Calculated properties

Q: What does r2SCAN-D4//ωB97X-D3(BJ) give for the gas-phase dissociative ionization e⁻ + GaClI2 → GaI2 + Cl⁺ + 2 e⁻ (remark: not checked against measurements)?
A: The thermochemical threshold Eth(0 K) is 16.95 eV.

Q: What does LAK on r2SCAN geometries give for an In atom (neighbours O at 2.09, 2.14 and 2.31 Å; nearest metal Ga at 3.15 Å; 3.17 Å from the defect) with the most spin in its sphere at an O vacancy holding one H (charge 0; as H on metal; the missing O was bonded to 2 In and 1 Ga; nearest metals Ga at 1.6 Å, In at 2.3 Å, In at 3.2 Å, Ga at 3.3 Å and In at 3.6 Å) in a-InGaZnO4 (low density, 4.75 g/cc) (remark: not checked against measurements; a learned potential made the glass; the isotropic part lacks core polarization; this form is never the stable one in HSE06)?
A: The ¹¹⁵In isotropic hyperfine coupling constant is 7918 MHz, the ¹¹⁵In hyperfine coupling tensor principal component (smallest in magnitude) is 7845 MHz, the ¹¹⁵In hyperfine coupling tensor principal component (intermediate in magnitude) is 7846 MHz and the principal hyperfine parameter Aii of ¹¹⁵In (largest in magnitude) is 8063 MHz.